DFT results

[r²SCAN+rVV10 with HSE06 band edges] P6/mmm ScB2 (10-11) on a P-4m2 AlInP2 (100) [zincblende (110)] substrate, fit 2 (remark: this method failed a lab check: a barrier's change between two metals on one substrate): n-type Schottky barrier = 0.829 eV, p-type Schottky barrier = 1.36 eV
[r²SCAN+rVV10 with HSE06 band edges] Pm-3m ScAl3 (100) on a P4/nmm BaHfN2 (001) substrate (remark: this method failed a lab check: a barrier's change between two metals on one substrate): n-type Schottky barrier = -0.00463 eV, p-type Schottky barrier = 2.15 eV
[r²SCAN+rVV10 with HSE06 band edges] NbSe2–1L WSSe (Se side down) interface (remark: this method failed a lab check: a barrier's change between two contacts, against spectra): n-type Schottky barrier = 1.95 eV, p-type Schottky barrier = -0.0156 eV
[r²SCAN+rVV10 with HSE06 band edges] P63/mmc Re (10-11) on a C2/c Bi2Se3O10 (110) substrate (remark: this method failed a lab check: a barrier's change between two metals on one substrate): n-type Schottky barrier = 1.89 eV, p-type Schottky barrier = 2.80 eV
[r²SCAN with HSE06 band edges] ZnTe (001) covered by Ta (remark: this method failed a lab check: a barrier's change between two contacts on one III–V crystal; this method failed a lab check: a barrier's change between two nitrides or other such compounds on Si or Ge): n-type Schottky barrier = 1.33 eV, p-type Schottky barrier = 0.633 eV
[r²SCAN+rVV10 with HSE06 band edges] P-6m2 TaN (11-20) on an I-42d SiO2 (101) substrate (remark: this method failed a lab check: a barrier's change between two metals on one substrate): n-type Schottky barrier = 3.17 eV, p-type Schottky barrier = 4.66 eV
[r²SCAN+rVV10 with HSE06 band edges] Mo (110) in contact with La2O3 (0001): n-type Schottky barrier = 1.07 eV
[r²SCAN+rVV10 with HSE06 band edges] P4/mmm NbIr (110) on a Pnma Bi2S3 (100) substrate (remark: this method failed a lab check: a barrier's change between two metals on one substrate): n-type Schottky barrier = 0.0533 eV, p-type Schottky barrier = 1.57 eV
[r²SCAN+rVV10 with HSE06 band edges] Pnma PtSi (101) on a P-6m2 InSe (0001) substrate (remark: this method failed a lab check: a barrier's change between two metals on one substrate): n-type Schottky barrier = 0.134 eV, p-type Schottky barrier = 0.967 eV
[r²SCAN+rVV10 with HSE06 band edges] Sb (0001) in contact with BaO-terminated BaZrO3 (001): n-type Schottky barrier = 2.99 eV
[r²SCAN+rVV10 with HSE06 band edges] Rh(001) on TiO2(110) (brookite structure): n-type Schottky barrier = 0.532 eV [experiment: Rh on TiO2 (rutile): Schottky barrier for electrons = 0 eV (n-type, in hydrogen atmosphere)]
[r²SCAN+rVV10 with HSE06 band edges] Pnma IrSi (011) on a P42/mnm SnO2 (101) substrate (remark: this method failed a lab check: a barrier's change between two metals on one substrate): n-type Schottky barrier = -0.0529 eV, p-type Schottky barrier = 2.91 eV
[r²SCAN+rVV10 with HSE06 band edges] Fm-3m NbN (100) on a P63mc GaN (10-10) substrate (remark: this method failed a lab check: a barrier's change between two metals on one substrate): n-type Schottky barrier = 1.30 eV, p-type Schottky barrier = 1.90 eV
[r²SCAN with hybrid band edges] amorphous Ta2Zr2O9 on GaN (remark: a learned potential made the glass; this method failed a lab check: barrier for electrons): band offset CBM(Ta2Zr2O9) − CBM(GaN) = 1.38 eV
[r²SCAN+rVV10 with HSE06 band edges] Ag(111) on YOF(0001) (rhombohedral oxyfluoride structure): n-type Schottky barrier = 3.14 eV
[r²SCAN+rVV10 with HSE06 band edges] Fm-3m NdS(100) on I-42m Cu2CdSnS4(001) (remark: this method failed a lab check: a barrier's change between two metals on one substrate; 4f levels left out): n-type Schottky barrier = 0.223 eV, p-type Schottky barrier = 0.847 eV
[r²SCAN with hybrid band edges] amorphous Si0.8Mg0.2O1.8/GaN heterojunction (remark: a learned potential made the glass; this method failed a lab check: barrier for electrons): band offset CBM(Si0.8Mg0.2O1.8) − CBM(GaN) = 3.75 eV
[r²SCAN with HSE06 band edges] AlSb (001) covered by ScSi (remark: this method failed a lab check: a barrier's change between two contacts on one III–V crystal; this method failed a lab check: a barrier's change between two nitrides or other such compounds on Si or Ge): n-type Schottky barrier = 0.728 eV, p-type Schottky barrier = 0.843 eV
[r²SCAN+rVV10 with HSE06 band edges] Co (0001) in contact with CaWO4 (001): n-type Schottky barrier = 1.38 eV
[r²SCAN+rVV10 with HSE06 band edges] Fd-3m LiGa (110) on a Pbcn AlTaO4 (010) substrate (remark: this method failed a lab check: a barrier's change between two metals on one substrate): n-type Schottky barrier = 0.919 eV, p-type Schottky barrier = 4.06 eV
[r²SCAN+rVV10 with HSE06 band edges] Re (0001) in contact with YF3 (010): n-type Schottky barrier = 3.71 eV
[r²SCAN+rVV10 with HSE06 band edges] Fm-3m LaTe(100) on F-43m GaAs(100) (remark: this method failed a lab check: a barrier's change between two metals on one substrate): n-type Schottky barrier = 0.597 eV, p-type Schottky barrier = 0.709 eV
[r²SCAN+rVV10 with HSE06 band edges] Pnma Co2Si (100) on a C2/m Ca3V2O8 (100) substrate (remark: this method failed a lab check: a barrier's change between two metals on one substrate): n-type Schottky barrier = 0.805 eV, p-type Schottky barrier = 4.20 eV
[r²SCAN+rVV10 with HSE06 band edges] Pnma Co2Si (101) on a P21/m HfSe3 (001) substrate (remark: this method failed a lab check: a barrier's change between two metals on one substrate): n-type Schottky barrier = 0.0593 eV, p-type Schottky barrier = 0.767 eV